DFT results

| formula | symmetry | system | method | remark | result |
|---|---|---|---|---|---|
| HCO* → CH* + O* on Ir(111) at a CH precoverage of 5.8 nm⁻² | - | 1.03 nm² of surface per periodic cell | RPBE//rev-vdW-DF2 | not checked against measurements | energy change of the surface reaction, each species adsorbed on its own 0.36 eV |
| clean Cu(111) | - | ordered monolayer of the amine C4H11N (R-NH2 → RNH2*, R = butyl), areal density 5.21 nm⁻², 2-molecule supercell | rev-vdW-DF2 | not every molecule is bonded to the surface | number of gauche defects in the tails 0 per cell; mean number of surface anchoring bonds 0.5 per molecule; d(N_mol–Cu_surf) 2.15 Å |
| elementary step CH3CH2CH2* + * → CH3CH2CH* + H* on NiSi2(111) with Si termination | - | - | harmonic transition-state theory on RPBE//rev-vdW-DF2 | - | log10 kf(200 °C) in s⁻¹ -7.4; log10 kf(300 °C) in s⁻¹ -4.0; log10 kf(400 °C) in s⁻¹ -1.5; log10 kb (s⁻¹ per site, unit coverages) at 300 °C 6.2 |
| h-BN | P63/mmc | interstitial Mn | HSE06 | a lower state may be missing; this method missed its lab check on levels | zero-phonon line (ZPL) for electron capture at q = +2 3.58 eV; reorganization energy for electron capture by the q = +2 defect 0.42 eV; avg. phonon energy (e⁻ capture at q = +2) 117 meV; lower bound on the Huang–Rhys factor S for electron capture in charge state +2 3.6; classical CC-diagram barrier to nonradiative electron trapping by a defect of charge +2 5.86 eV; luminescence band maximum for radiative capture of an electron by the defect with charge +2 3.15 eV |
| reaction Rh(EtCp)(chd)* + O* → Rh(cyclo[C(CHCH3)CHCHCHCH])(chd)* + OH* on Rh(211) | - | chd: 1,3-cyclohexadiene | rev-vdW-DF2 | this method missed its lab check | transition-state energy relative to the separately adsorbed reactants 2.56 eV |
| the aqueous equilibrium [Ga(NH2OH)(H2O)5]³⁺ ⇌ [Ga(NH2OH)(OH)(H2O)4]²⁺ + H⁺ | - | ligand, in any protonation state: hydroxylamine | LC-ωPBE-D3(BJ)/SMD//B3LYP-D4 with no outer waters and a literature proton hydration energy | the same calculation in ωB97M-V/SMD missed its lab check; the method's mean absolute error on like measurements is 4.1 log units | dissociation constant (pKa, 25 °C) -1.8 |
| indium gallium zinc oxide | P2/m | W_In–Va_Zn center, Ga and Zn ordered in rows, charge +2, spin 1/2, on the In site with 6 O at a mean 2.19 Å, about C1 symmetry, nucleus: W with 7 O at 1.80 to 2.38 Å, part of the defect, 4.26 Å from the atom with the most spin | r²SCAN on HSE06 geometries | transition-metal guests' couplings missed their lab check; not fully relaxed; the isotropic part lacks core polarization; in a test radical the isotropic part was over 25% off the all-electron value | axial part b of the tungsten-183 hyperfine interaction (A∥ = a_iso + 2b) -0.04 MHz |
| a free-standing (010) film of 6 cation layers cut from polar orthorhombic (Pca21) ZrO2 | - | polar axis c, with 1 × (O added as a peroxide) on each face per 27 Å² cell | r²SCAN+rVV10 | not checked against measurements | surface energy σ (mean of both faces, relative to the crystal and free O2 at 0 K) 2.11 J/m²; E_form from bulk monoclinic P21/c and free molecular O2 at 0 K 624.4 meV per cation; parent-crystal ΔE vs. bulk monoclinic (P21/c) 34.8 meV per cation; adsorption energy per O atom as peroxide, relative to the bare film and O2 (negative if favorable) 0.035 eV; absolute vacuum-level difference between the two surfaces 0.00 eV; ionisation potential shift relative to the clean slab (measured from the bulk valence band maximum, averaged over the two faces) 0.03 eV |
| amorphous In-Ga oxide (In:Ga = 1:1) | - | Ga atom (bonded to 4 O; to 5 O without the defect; 2.27 Å from the defect) at an O vacancy holding two H (charge +2; as one H on metal and a hydroxyl; the missing O was bonded to 1 In and 2 Ga; nearest metals In at 2.0 Å, Ga at 2.2 Å, Ga at 2.2 Å, Ga at 3.2 Å and In at 3.3 Å) | HSE06 on r²SCAN geometries | such values missed their lab check; a learned potential made the glass; the structure isn't a minimum in HSE06 | ⁷¹Ga quadrupolar coupling constant C_Q 19.2 MHz |
| splitting of surface-bound RuO into adsorbed ruthenium and oxygen atoms on Ru(10-15) | - | - | optB88-vdW//rev-vdW-DF2 | the same calculation in rev-vdW-DF2 missed its lab check | Ea from the adsorbed reactant 0.76 eV |
| chlorine interstitial in a-Ga2O3 | - | at a site where it rests at charge -1 as a chloride ion, with Cl bonded to Ga at 2.30 Å, Fermi level at the conduction band minimum, against ½Cl2 | HSE06 (relaxed in HSE06) | a learned potential made the glass; not checked against measurements; one site in one model | energy of formation for charge state -1 -1.06 eV |
| surface-bound SiBr3I on (210)-oriented TiSi (silicon termination, axial lengths b < c < a) | - | - | rev-vdW-DF2 | this method missed its lab check; some starts fell apart, so it may be short-lived | adsorption energy ΔE_ads (exothermic negative) -0.97 eV; formation energy w.r.t. HBr(g) + SiH4(g) + HI(g) + H2(g) -3.87 eV |
| gas-phase reaction AlCl2(Me-amd) → AlCl2 + Me-amd | - | Me-amd: N,N'-dimethylacetamidinato | a collision-limit estimate on ωB97M(2)//PBE0-D3(BJ) | not checked against measurements | log₁₀ of the upper-bound high-pressure-limit rate coefficient in s⁻¹ at 200 °C -37.7; log₁₀ of the upper-bound high-pressure-limit rate coefficient in s⁻¹ at 300 °C -27.6; log₁₀ of the upper-bound high-pressure-limit rate coefficient in s⁻¹ at 400 °C -20.5 |
| Cl-terminated Si(111) (one Cl per surface Si atom) | - | band of the Si-Cl stretch of Cl bonded to Si (mixed with the motion of the slab's own bonds; one mode per cell), cell covering 1.2 square nanometres | rev-vdW-DF2 | - | mean internuclear distance r of the bonds taking part in the stretch 2.077 Å |
| magnesium on the indium site near the interface of a-Al2O3 on a-In3GaZn2O8 | - | d_int = 2.4 Å (in a-In3GaZn2O8, from interface #1) | TASK | one site in one model; the glass itself may hold the carrier; includes a wider rearrangement of the stack; the same calculation in HSE06 missed its lab check | defect level (+1/-1) above EV of a-In3GaZn2O8 0.27 eV |
| surface reaction AlH(CH3)2_ads → Al(CH3)2_ads + H_ads on RhAl(110), Al/Rh termination | - | - | rev-vdW-DF2 | this method missed its lab check | ETS relative to the gas-phase reactant -2.38 eV |
| reaction cyclo[CH(Si)CHCHCHCH]* → (Cp)* + Si* on Si-terminated tetragonal MoSi2(112) | - | - | rev-vdW-DF2 | not checked against measurements; the surface itself rearranges | energy change of the surface reaction, each species adsorbed on its own -0.04 eV |
| clean W(110) | - | reaction HfCl4 → HfCl3* + Cl* at a full inhibitor layer of 1,2,4-triazole (bound by triazole → C2H3N3*; 2.7 per nm²), cell footprint 1.48 nm², gas pressure set to 10 Pa | transition-state theory on r²SCAN+rVV10 | not checked against measurements; the product can fall back, so it assumes a further step that takes 1 s; with estimated vibrations | base-10 logarithm of the per-site net rate in s⁻¹ at 150 °C, assuming no competing reactions 4.1; base-10 logarithm of the per-site net rate in s⁻¹ at 250 °C, assuming no competing reactions 3.9; base-10 logarithm of the per-site net rate in s⁻¹ at 350 °C, assuming no competing reactions 2.3 |
| 3C-SiC (F-43m) with Al on 0.926% of the Si sites (4.5×10²⁰ cm⁻³) | - | periodic array of neutral dopants, at the undoped r2SCAN lattice, no spin-orbit coupling | LAK on r²SCAN geometries | the same calculation in HSE06 missed its lab check | theoretical change in Eg with doping (host-like valence edge to host-like conduction edge) -0.026 eV |
| CHCCCH adsorbed on Mo(110) | - | - | optB88-vdW//rev-vdW-DF2 | the same calculation in rev-vdW-DF2 missed its lab check on binding energies | harmonic-oscillator adsorption free energy at 10 Pa, 200 °C -4.14 eV; harmonic-oscillator adsorption free energy at 10 Pa, 300 °C -3.85 eV; harmonic-oscillator adsorption free energy at 10 Pa, 400 °C -3.56 eV |
| benzotriazole adsorbed on β-Si3N4(0001) with 6.0 NH2 and 6.0 NH per nm² | - | coverage 0.67 × 10¹⁴ cm⁻², molecular state | r²SCAN+rVV10 | - | Q_Bader(adsorbate), net -0.06 e; vacuum-level change caused by the adsorbate 0.61 eV |
| gas-phase dissociative ionization e⁻ + SiMe(OH)2 → SiMe(OH) + OH⁺ + 2 e⁻ | - | - | B2GP-PLYP-D3(BJ)//ωB97X-D3(BJ) | not checked against measurements | thermochemical reaction threshold ΔE(0 K) 16.88 eV |
| amorphous SiO2 with 4.1 OH groups/nm² | - | surface O atom (bonded to Si, and to Al of the adsorbate; 0.1 Å below the adsorbate-free surface's top heavy atom) beside reacted AlEt3 (split into C4H10Al (on O) and C2H5 (on Si)), at a coverage of 0.69/nm² | r²SCAN+rVV10 | one small patch, and a learned potential made the glass; the surface is metastable, as it has a lower form; other products may be lower | internuclear distance of the oxygen-silicon bond 1.59 Å; oxygen–aluminum bond distance to the adsorbate 1.73 Å |
| polar Pca2₁ Hf0.5Zr0.5O2 with cation-site fractions of 12.5% Al and 12.5% Ta | - | zero stress, single Hf12Zr12Al4Ta4O64 SQS, homogeneous polarization switching via Pbcm, O ions crossing the cation planes | r²SCAN+rVV10 | - | mean anion shift relative to the cation sublattice 0.848 Å; path-averaged effective charge of an anion -2.02 e |